Formula, Space group, System, experiment, Functional, Remark, Ionization energy [eV]
Fr₂Se₃ (110) surface, "Cmc2₁, no. 36", slab thickness = 6.5 Å, -, PBEsol, -, 3.78
AlSb, P42/mnm, "(100) surface, 7.5 Å film", AlSb (phase not stated): ionisation energy = 5.22 eV (photothreshold), PBEsol, -, 4.65
Ba₅Se₄Te (100) surface, "Immm, no. 71", slab thickness = 7.0 Å, -, r²SCAN, -, 3.69
Cu₂SeSiTe₂ (100) surface, "Cmc2₁, no. 36", slab thickness = 12.2 Å, -, r²SCAN, -, 4.69
Pt3SeS5, -, "Sb substituting for Pt (next to 6 S) in a sheet, 1 in 9", -, HISS, doubtful, 5.04
NiSiO3, C2/c, "(001) surface, 9.7 Å film", -, r²SCAN, "doubtful: the cells may differ in a second way, such as a distortion that only some of them made, so their differences needn't come from the stated change", 6.49
BiClF₂ (001) surface, "Cmcm, no. 63", slab thickness = 3.6 Å, -, HSEsol, -, 8.98
MgSSe₂Zn₂ (100) surface, "I4̄m2, no. 119", slab thickness = 4.0 Å, -, r²SCAN, -, 6.27
Tl2ReCl2Br4, C2/m, "(110) surface, 17.2 Å film", -, HSE06, not the ground state, 6.68
AlGa₂O₆Sc (001) surface, "C2/c, no. 15", slab thickness = 5.2 Å, -, r²SCAN, -, 7.30
ClIRb (100) surface, "P1̄, no. 2", slab thickness = 9.1 Å, -, LDA, -, 5.53
CdHg₃Te₅Zn (112̄0) surface, "R3m, no. 160", slab thickness = 6.8 Å, -, LDA, -, 5.21